[PBEsol ΔSCF on r²SCAN+rVV10 geometries] Ge(100)-(2×1):H with H–Ge–Ge–H dimers, surface Ge atom (bonded to 3 Ge, and to Si of the adsorbate; 0.1 Å above the adsorbate-free surface's top heavy atom) beside the adsorbed product of the step Ge-H* + SiMe3(NMe2) → Ge-SiMe3* + HNMe2, adsorbate coverage of 0.78 per nm² (remark: its lab check passed, but had no case like this; a 3p hole stands in for the 3d one; the product may have lower forms): Ge 3d5/2 core ionization energy (relative to the vacuum level of the surface with no adsorbate, calibrated using one experimental peak) = 33.56 eV, Ge 3d5/2 binding energy shift relative to the substrate peak = -0.15 eV